At the DFT (r2SCAN) level, titanium iron arsenide (Ti4Fe2As3) (No. 38) shows a net magnetic moment μ of 0.00 μB/atom.
At the r2SCAN+rVV10 level, C26H38N2 (No. 2) shows a 2p-projected electron count per C site in the occupied bands of 2.9, a normalized first moment of the occupied C 2p projected density of states about the VBM of -4.66 eV, a 1s-projected electron count per H site in the occupied bands of 0.7, a normalized first moment of the occupied H 1s projected density of states about the VBM of -4.95 eV, a 2p-projected electron count per N site in the occupied bands of 3.5 and a normalized first moment of the occupied N 2p projected density of states about the VBM of -3.61 eV.
According to DFT (r2SCAN), barium bismuth magnesium oxide (Ba3Bi2MgO9) (No. 164) has a reflectance at a wavelength of 450 nm of 14 %, a reflectance at a wavelength of 550 nm of 15 %, a reflectance at a wavelength of 633 nm of 16 % and a reflectance at a wavelength of 650 nm of 16 %.
At the DFT (r2SCAN) level, La2WO4(TeO3)2 (No. 15) shows an elastic tensor component C44 of 49.5 GPa, an elastic tensor component C55 of 35.9 GPa, an elastic tensor component C66 of 42.3 GPa, an elastic tensor component C15 of 6.6 GPa, an elastic tensor component C25 of 8.5 GPa and an elastic tensor component C35 of -8.6 GPa.
At the r2SCAN+U level, Na2Fe(CO3)(PO4) (P21/m) shows an energy above the ground-state hull of 3 meV/atom and a crystallographic density D_x of 2.84 g cm⁻³.
According to DFT (r2SCAN), Tb2Cu2In (P4/mbm) has a spectral width of the indefinite-permittivity range of 0.00 eV and an average interband ε₂ between 800 and 2500 nm of 33.
According to DFT (r2SCAN), tantalum germanide (Ta2Ge) (No. 140) has a ΔE_f of -0.33 eV per atom.
At the r2SCAN+U level, ScMo2O6 (P21) shows an energy above the ground-state hull of 33 meV/atom and a crystallographic density D_x of 5.28 g cm⁻³.
According to DFT (r2SCAN), ordered Mn3Ge0.5Si0.5 (No. 123) has a ΔE_f of -0.18 eV per atom.
At the DFT (r2SCAN) level, Y8CoZn2 (Cm) shows a volume per atom of 27.4 Å³/atom.
At the DFT (r2SCAN) level, TaV3Mo6 intermetallic (No. 2) shows a ρλ along the worst axis of 11.3 ×10⁻¹⁶ Ω m².
According to r2SCAN+rVV10 shifted to the HSE06 gap, Tl3OBr (P63/mmc) has a long-wavelength index of refraction of 2.67, an ε_∞ of 7.15, a refractive index at 589 nm of 3.08, a long-wavelength birefringence of 0.208, a birefringence value (Δn) at λ = 589 nm of 0.323 and an E_onset (direct absorption, α = 1/μm) of 1.86 eV.
According to DFT (r2SCAN), Zr3CoRu2 (P4/mmm) has an average interband ε₂ between 800 and 2500 nm of 26.
According to r2SCAN+rVV10, silver copper rhodium chloride (Ag2CuRhCl6) (No. 1) has a V_zz(Cu) of 3.19 ×10²¹ V/m², an EFG asymmetry parameter η at the Cu site of 0.03, a Cu quadrupolar coupling magnitude of 17.0 MHz, a highest Cu NQR frequency of 8.50 MHz, a V_zz(Rh) of -2.24 ×10²¹ V/m² and an EFG asymmetry parameter η at the Rh site of 0.36.
According to r2SCAN+rVV10, GeNF (No. 36) has a volume per atom of 12.6 Å³/atom.
At the DFT (r2SCAN) level, YSc2 intermetallic (No. 166) shows a V_zz(Y) of -1.35 ×10²¹ V/m², an EFG asymmetry parameter η at the Y site of 0.00, a V_zz(Sc) of 0.17 ×10²¹ V/m², an EFG asymmetry parameter η at the Sc site of 0.00, a Sc quadrupolar coupling magnitude of 0.885 MHz and a highest Sc NQR frequency of 0.190 MHz.
According to DFT (r2SCAN), MgB2C2 (No. 64) has an a-axis electron effective mass of 0.30 m_0, an electron effective mass along the b axis of 0.82 m_0 and an electron m* (∥ c) of 1.3 m_0.
At the r2SCAN+rVV10 level, potassium calcium zinc arsenide (K2CaZnAs2) (No. 72) shows an average QTAIM charge of K of 0.75 e, an average QTAIM charge of Ca of 1.33 e, an average QTAIM charge of Zn of 0.45 e and an average QTAIM charge of As of -1.64 e.
At the DFT (r2SCAN) level, Sc39N34 (P-3m1) shows a ⟨V_Bader⟩(Sc) of 9.8 Å³ and a ⟨V_Bader⟩(N) of 14.3 Å³.
According to DFT (r2SCAN), Ca2Au4In3 intermetallic (No. 64) has a Ca-3d N(E_F) per eV per Ca atom of 0.35, an Au-5d N(E_F) per eV per Au atom of 0.074, an In-5s N(E_F) per eV per In atom of 0.072 and an In-5p N(E_F) per eV per In atom of 0.51.
At the DFT (r2SCAN) level, Sc4Ge2Sb (No. 122) shows a Ge quadrupolar coupling magnitude of 26.6 MHz, a highest Ge NQR frequency of 4.05 MHz, a V_zz(Sb) of 7.80 ×10²¹ V/m², an EFG asymmetry parameter η at the Sb site of 0.00, a Sb quadrupolar coupling magnitude of 102 MHz and a highest Sb NQR frequency of 30.7 MHz.
At the DFT (r2SCAN) level, samarium osmium oxide (Sm3OsO7) (No. 63) shows an electron m* (∥ c) of 0.59 m_0, an a-axis electron effective mass of 5.3 m_0 and an electron effective mass along the b axis of 10 m_0.
According to DFT (r2SCAN), SrNi2Zn3 intermetallic (No. 63) has an elastic tensor component C44 of 54.9 GPa, an elastic tensor component C55 of 33.5 GPa and an elastic tensor component C66 of 10.9 GPa.
According to DFT (r2SCAN), MgAg4Ga3 intermetallic (No. 12) has an Ag-4d N(E_F) per eV per Ag atom of 0.052, a Ga-4s N(E_F) per eV per Ga atom of 0.10 and a Ga-4p N(E_F) per eV per Ga atom of 0.38.
According to DFT (r2SCAN), La6N3S4Br (Pnma) has a 5d-projected electron count per La site in the occupied bands of 1.7, a normalized first moment of the occupied La 5d projected density of states about the VBM of -2.48 eV, a 4f-projected electron count per La site in the occupied bands of 0.2, a normalized first moment of the occupied La 4f projected density of states about the VBM of -1.18 eV, a 2p-projected electron count per N site in the occupied bands of 3.9 and a normalized first moment of the occupied N 2p projected density of states about the VBM of -0.98 eV.
According to DFT (r2SCAN), LaCF (No. 12) has a K_0 of 90 GPa.
At the DFT (r2SCAN) level, barium zinc germanide (Ba2ZnGe3) (No. 69) shows an average QTAIM charge of Ba of 1.21 e, an average QTAIM charge of Zn of -0.11 e and an average QTAIM charge of Ge of -0.77 e.
At the DFT (r2SCAN) level, potassium lithium mercury sulfide (KLiHgS2) (No. 119) shows a 3p-projected electron count per K site in the occupied bands of 6.0, a normalized first moment of the occupied K 3p projected density of states about the VBM of -13.58 eV, a 5d-projected electron count per Hg site in the occupied bands of 9.9, a normalized first moment of the occupied Hg 5d projected density of states about the VBM of -6.49 eV, a 3p-projected electron count per S site in the occupied bands of 5.2 and a normalized first moment of the occupied S 3p projected density of states about the VBM of -1.78 eV.
At the r2SCAN+rVV10 level, GaSbS (No. 36) shows an ε_2^inter(3 eV) of 4.5 and an ε_2^inter(5 eV) of 7.9.
According to r2SCAN+rVV10, Sr2Ag4InBi3 intermetallic (No. 115) has a ⟨V_Bader⟩(Sr) of 21.5 Å³, a ⟨V_Bader⟩(Ag) of 24.5 Å³, a ⟨V_Bader⟩(In) of 26.7 Å³ and a ⟨V_Bader⟩(Bi) of 33.7 Å³.
According to DFT (r2SCAN), Mg2Zn15Al2 intermetallic (No. 166) has an unscreened plasma energy of the conduction electrons of 5.55 eV, a ħω of the lowest plasmon of 12.47 eV, a Q_LSP (−ε′/ε″) at 633 nm of 0.73, a percentage of solar radiation absorbed by an opaque slab of 21 %, a daylight transmittance of a 10 nm film of 9 % and a spectral width of the indefinite-permittivity range of 0.00 eV.
According to DFT (r2SCAN), NbPdAl2 intermetallic (No. 123) has an unscreened plasma energy of the conduction electrons of 4.54 eV, a lowest unscreened intraband plasma energy over electric-field directions of 4.41 eV, a ħω of the lowest plasmon of 17.68 eV, a percentage of solar radiation absorbed by an opaque slab of 42 %, a daylight transmittance of a 10 nm film of 23 % and a spectral width of the indefinite-permittivity range of 0.00 eV.